compound & space group & method & remark & result \\
\hline
LiAg2SbSe4 & #82 & r2SCAN+rVV10 & - & electron band mass 0.17 m_0 \\
Ba-Pd-Pt compound Ba3Pd3Pt & #12 & r2SCAN & - & ΔE_f -0.60 eV/atom \\
protactinium(V) oxybromide & #12 & r2SCAN+rVV10 & - & 4p orbital population per Br atom (occupied states) 5.1; band center ε_4p − E_VBM of occupied Br states -1.24 eV \\
langasite-type Sr3Fe3TaSi2O14 & - & r2SCAN+U & - & elastic stiffness constant C11 133 GPa; elastic stiffness constant C12 73.3 GPa; elastic stiffness constant C13 72.8 GPa; elastic stiffness constant C33 194 GPa; elastic stiffness constant C44 42.9 GPa; elastic stiffness constant C14 -7.9 GPa \\
ScZr4Rh & C2/m & r2SCAN & - & d_NN(Zr–Rh) 2.66 Å; d_NN(Sc–Rh) 3.00 Å \\
Mg-Pd-Pt compound Mg8Pd2Pt & #71 & r2SCAN & - & spectral width of the hyperbolic regime 0.00 eV; ⟨ε_2^inter⟩ (800–2500 nm) 49 \\
Y-Mg-Ru compound Y5MgRu4 & #123 & r2SCAN & - & Im ε_inter at ħω = 0.5 eV 63; Im ε_inter at ħω = 0.75 eV 24; Im ε_inter at ħω = 1 eV 15; Im ε_inter at ħω = 1.25 eV 16; Im ε_inter at ħω = 1.5 eV 15; Im ε_inter at ħω = 2 eV 12 \\
Ba2Ta15O32 & R-3 & r2SCAN & - & 5p orbital population per Ba atom (occupied states) 5.9; mean energy of the filled barium 5p states measured from the Fermi level -14.44 eV; 5d orbital population per Ta atom (occupied states) 2.7; mean energy of the filled tantalum 5d states measured from the Fermi level -6.00 eV; 2p orbital population per O atom (occupied states) 4.9; mean energy of the filled oxygen 2p states measured from the Fermi level -6.37 eV \\
Ti3CrC2As2 & #156 & r2SCAN & - & 4s orbital population per As atom (occupied states) 1.6; mean energy of the filled arsenic 4s states measured from the Fermi level -11.41 eV; 4p orbital population per As atom (occupied states) 3.7; mean energy of the filled arsenic 4p states measured from the Fermi level -3.55 eV \\
AgPuO(PO4) & #15 & r2SCAN shifted to the HSE06 gap & - & refractive index along a* (λ = 589 nm) 1.80; refractive index n_b at 589 nm 1.89; n (E ∥ c, λ = 589 nm) 2.22 \\
NiFeSnO4 & Imma & r2SCAN+U & - & highest spin moment in any atom-centred sphere 3.33 μB; total energy of the lowest non-AM ordering minus that of the lowest AM ordering -13 meV per magnetic atom \\
lutetium sesquitelluride & #70 & r2SCAN+rVV10 & - & band center ε_5p − E_VBM of occupied Te states -2.32 eV \\
Ba2Cd2As3 (barium cadmium arsenide) & #12 & r2SCAN+rVV10 shifted to the HSE06 gap & - & refractive index in the long-wavelength limit 3.31; ε_∞ 11.0; refractive index at 589 nm 3.79; zero-frequency electronic birefringence Δn(0) 0.229; birefringence Δn at 589 nm 0.390; direct absorption edge (α = 1 μm⁻¹) 0.74 eV \\
NaInNpS4 (sodium indium neptunium sulfide) & #74 & r2SCAN+rVV10 & - & ΔE_f -1.35 eV/atom \\
Cs2RbBiF6 (cesium rubidium bismuth fluoride) & #225 & r2SCAN & - & electron band mass 1.40 m_0 \\
Sc-Pt-Ga compound Sc4Pt7Ga6 & #229 & r2SCAN & - & mean Bader basin volume V_Bader of Sc 10.6 Å^3; mean Bader basin volume V_Bader of Pt 21.7 Å^3; mean Bader basin volume V_Bader of Ga 14.1 Å^3 \\
K2UBr5 & Pnma & r2SCAN+U & - & average Bader charge of K 0.86 e; average Bader charge of U 2.03 e; average Bader charge of Br -0.75 e \\
MnAuSe2 (manganese gold selenide) & #166 & r2SCAN & - & d_NN(Au–Se) 2.41 Å; d_NN(Mn–Se) 2.57 Å \\
Na2CoGeO4 & #7 & r2SCAN+U shifted to the HSE06 gap & - & 589 nm refractive index for polarization 62° off the c-axis 1.71; refractive index at 589 nm in a direction 25° from the a axis 1.72; refractive index n_b at 589 nm 1.72 \\
W-Pt-Ga compound WPt12Ga3 & #123 & r2SCAN & - & cell volume per atom 15.1 Å3/atom \\
Li-Cu-Sn compound Li2CuSn2 & #141 & r2SCAN & - & d_NN(Cu–Sn) 2.62 Å; d_NN(Li–Cu) 2.65 Å \\
LaCo3O6 (lanthanum cobalt oxide) & #12 & HSE06 & - & calculated energy gap 4.12 eV \\
C7H15NaO7Te & P21 & r2SCAN+rVV10 & - & EFG tensor eigenvalue V_zz for Na -0.91 ×10²¹ V/m²; asymmetry parameter of the electric field gradient at Na 0.57; absolute value of eQV_zz/h at the sodium nucleus 2.30 MHz; highest zero-field quadrupole resonance frequency of the Na nuclei 1.21 MHz; EFG tensor eigenvalue V_zz for Te -47.7 ×10²¹ V/m²; asymmetry parameter of the electric field gradient at Te 0.21 \\
K2TbErTe4 & P2/m & HSE06 & 4f levels left out & calculated energy gap 1.91 eV \\